hybrid DFT (HSE06) predicts that OII-hafnium(IV) oxide has an a of 5.533 Å, a b of 3.318 Å, a unit-cell parameter c of 6.468 Å, a theoretical density of 11.78 g cm⁻³ and a mean nearest-neighbour distance of 2.135 Å. In experiments on HfO2 (phase not stated), the density is 10.2 g/cm³.
hybrid DFT (HSE06) predicts that SbNbO4 (Cmc21) ((001) in-plane biaxial strain of +0.8%) has an a of 3.945 Å, a b of 14.82 Å, a unit-cell parameter c of 5.777 Å, a theoretical density of 5.481 g cm⁻³, a mean nearest-neighbour distance of 1.940 Å and a min. Sb–1NN distance of 1.999 Å. Experiment gives unstrained SbNbO4 (stibiocolumbite, Pna21) a density of 5.68 g/cm³.
DFT (r2SCAN) gives YWN3 (R3c) an a of 5.544 Å, a unit-cell parameter c of 13.78 Å, a theoretical density of 8.552 g cm⁻³ and a mean nearest-neighbour distance of 1.971 Å.
DFT (r2SCAN) predicts that Cd3S2Se (Pmn21) has an a of 4.215 Å, a b of 12.67 Å, a unit-cell parameter c of 5.951 Å, a theoretical density of 5.020 g cm⁻³ and a mean nearest-neighbour distance of 2.562 Å.
DFT (r2SCAN) predicts that Hf2TiMnAl3 (P6mm) (uniaxially strained by -1% along [11-20]) (remark: doubtful) has an a of 5.217 Å, a unit-cell parameter c of 5.134 Å, a theoretical density of 7.468 g cm⁻³, a mean nearest-neighbour distance of 2.662 Å, a min. Hf–1NN distance of 2.961 Å and a longest Hf bond length in the first coordination shell of 3.295 Å.
DFT (r2SCAN) predicts that ReB2-type ruthenium diboride (P63/mmc) has an a of 2.911 Å, a unit-cell parameter c of 7.247 Å, a theoretical density of 7.661 g cm⁻³ and a mean nearest-neighbour distance of 1.962 Å. Experiment gives RuB2 (Pmmn) a density of 7.567 g/cm³ (X-ray).
DFT (r2SCAN) gives HfZrPt2Ga4 (Amm2) an a of 6.413 Å, a b of 4.230 Å, a unit-cell parameter c of 9.836 Å, a theoretical density of 11.69 g cm⁻³, a mean nearest-neighbour distance of 2.600 Å and a min. Zr–1NN distance of 2.817 Å.
DFT (r2SCAN) gives LaCu4In (F-43m) an a of 7.362 Å, a theoretical density of 8.454 g cm⁻³, a mean nearest-neighbour distance of 2.730 Å, a min. La–1NN distance of 3.056 Å and a longest La bond length in the first coordination shell of 3.188 Å.
DFT (r2SCAN) predicts that HfPtNiZn (F-43m) ((111) in-plane biaxial strain of -1%) has an a of 6.207 Å, a theoretical density of 13.83 g cm⁻³, a mean nearest-neighbour distance of 2.666 Å, a min. Ni–1NN distance of 2.654 Å, a longest Ni bond length in the first coordination shell of 2.789 Å and an εzz (z normal to the (111) plane) of 1.250 %.
DFT (r2SCAN) gives Sr2MgAlIn2 (Cm) (uniaxially strained by +2.25% along [010]) an a of 11.70 Å, a b of 5.064 Å, a unit-cell parameter c of 8.127 Å, a theoretical density of 4.319 g cm⁻³, a mean nearest-neighbour distance of 3.072 Å and a min. Sr–1NN distance of 3.436 Å.
DFT (r2SCAN) gives body-centered cubic wolfram (uniaxially strained by +1% along [111]) an a of 3.172 Å, a theoretical density of 19.13 g cm⁻³, a mean nearest-neighbour distance of 2.739 Å, a min. W–1NN distance of 2.739 Å, a longest W bond length in the first coordination shell of 2.771 Å and an average lateral strain of -0.333 %. Experiment gives unstrained W (bcc, Im-3m) a density of 19.26 g/cm³ (293 K). Experiment gives unstrained W (α, bcc, Im-3m) a = 3.165 Å (298 K).
DFT (r2SCAN) gives CoRh2Pt (I-4m2) an a of 3.819 Å, a unit-cell parameter c of 7.479 Å, a theoretical density of 14.00 g cm⁻³ and a mean nearest-neighbour distance of 2.673 Å.